First-principles data

| Compound | Space group | Case | Theory | Remark | Result |
|---|---|---|---|---|---|
| CaLa3Pt2Si2 | P1, No. 1 | - | BLYP | doubtful: it includes the strain energy of another functional's geometry | formation enthalpy -0.91 eV atom⁻¹ |
| PdY3Zn2 | P4/mmm, No. 123 | uniaxially strained by +2.4% along [001], zero transverse strain | r2SCAN | - | N(E) within ~0.2 eV of EF 0.651 states/eV per atom; strain energy Es 4.001 meV atom⁻¹; tension-positive uniaxial stress 2.522 GPa |